DFT (PBEsol) gives IrNiSi4 [R-3m] a density of electronic states g(E) within roughly 0.2 eV on either side of the Fermi level of 0.220 states/eV per atom.
PW91 predicts that VTiCN [P4/mmm] (under uniaxial strain of +2% in the [001] direction) has a density of electronic states g(E) within roughly 0.2 eV on either side of the Fermi level of 0.551 states/eV per atom and a Fermi velocity averaged over the Fermi surface of 4.753 10⁵ m/s.
PBEsol+D3(BJ) predicts that ZnSnN2 [P-6m2] (under uniaxial strain of +2% in the [1-100] direction) (remark: doubtful) has a density of electronic states g(E) within roughly 0.2 eV on either side of the Fermi level of 0.109 states/eV per atom.
PBE+U predicts that La2MnHfO6 [P4/mmm] has a density of electronic states g(E) within roughly 0.2 eV on either side of the Fermi level of 0.298 states/eV per atom, a near-EF spin polarization of 21.88 % and a largest local spin magnetic moment μ_spin of 4.267 μ_B.
DFT (PBE) predicts that Hf3Ti3C4 [P3m1] (remark: doubtful) has a density of electronic states g(E) within roughly 0.2 eV on either side of the Fermi level of 0.286 states/eV per atom.
DFT (PBEsol) predicts that LiZn2Pt [Fm-3m] has a density of electronic states g(E) within roughly 0.2 eV on either side of the Fermi level of 0.302 states/eV per atom and a Fermi velocity averaged over the Fermi surface of 10.14 10⁵ m/s.
SCAN predicts that NbZr2O6 [I4/mmm] has a density of electronic states g(E) within roughly 0.2 eV on either side of the Fermi level of 0.522 states/eV per atom.
DFT (PBE) gives NdFeAgSi3 [P-6m2] (remark: doubtful: the average over energy may be far from the value at the Fermi level itself, and can even change the other way) a density of electronic states g(E) within roughly 0.2 eV on either side of the Fermi level of 1.268 states/eV per atom.
DFT (PBEsol) predicts that NbTiSiGe [Pmmm] has a density of electronic states g(E) within roughly 0.2 eV on either side of the Fermi level of 0.612 states/eV per atom and a Fermi velocity averaged over the Fermi surface of 4.585 10⁵ m/s.
DFT-LDA predicts that B20 MnSi (under uniaxial strain of -1.2% in the [110] direction) has a density of electronic states g(E) within roughly 0.2 eV on either side of the Fermi level of 0.655 states/eV per atom, a near-EF spin polarization of -41.70 % and a largest local spin magnetic moment μ_spin of 1.074 μ_B. As measured, unstrained MnSi (B20, P213) has an ordered moment of 0.4 μB (for Mn, approximate, low-temperature helical phase).
rev-vdW-DF2 predicts that TaWSSe3 [P3m1] (-2.4% equibiaxial strain in (11-20)) has a density of electronic states g(E) within roughly 0.2 eV on either side of the Fermi level of 0.425 states/eV per atom, a strain energy per atom of 8.847 meV atom⁻¹ and a direction-averaged in-plane stress σip (positive for tension) of -2.947 GPa.
DFT (PBEsol) gives TaTiSi2 [Cmmm] (biaxially strained by -3% in the (001) plane, cell otherwise fixed) a density of electronic states g(E) within roughly 0.2 eV on either side of the Fermi level of 0.508 states/eV per atom, a strain energy per atom of 30.97 meV atom⁻¹ and a direction-averaged in-plane stress σip (positive for tension) of -11.58 GPa.
DFT (PBEsol) gives NiCu3 [Cmmm] a density of electronic states g(E) within roughly 0.2 eV on either side of the Fermi level of 0.500 states/eV per atom and a Fermi velocity averaged over the Fermi surface of 4.965 10⁵ m/s.
AM05 predicts that rock-salt LaS (under an applied pressure of 6 GPa) has a density of electronic states g(E) within roughly 0.2 eV on either side of the Fermi level of 0.513 states/eV per atom and a Fermi velocity averaged over the Fermi surface of 7.567 10⁵ m/s.
DFT (PBEsol) gives PtCoO2 [R-3m] a density of electronic states g(E) within roughly 0.2 eV on either side of the Fermi level of 0.163 states/eV per atom.
DFT (PBE) predicts that Sr2CdGaBi4 [I-4m2] has a density of electronic states g(E) within roughly 0.2 eV on either side of the Fermi level of 0.300 states/eV per atom.